First-principles data

At the r2SCAN level, cubic Sc2O3 (Ia-3) (at 600 K) shows a lattice thermal conductivity of 7.0 W/(m·K), a κL (isotopically pure) of 7.0 W/(m·K), a lattice thermal conductivity at a grain size of 100 nm of 5.3 W/(m·K), a lattice thermal diffusivity αL of 2.2 mm²/s, a CV per unit volume of 3.23 MJ/(m³ K) and a Cv-weighted anharmonic phonon linewidth as % of frequency of 2.8.